- potassium fluoride (KF) (#225): DFT (r2SCAN) calculated min. direct gap 6.87 eV [measured: band gap 11.0 eV (NaCl structure, approximate value)]
- PaTlF6 (#166): DD-r2SCANH with spin-orbit coupling smallest vertical gap relative to the band gap Eg, both from DD-r2SCANH 0.07 eV
- AgBS3 (#33): hybrid DFT (HSE06) calculated energy gap 2.27 eV
- CrBaCsF5 (#139): r2SCAN+U+rVV10 ΔE vs. competing phases 98 meV/atom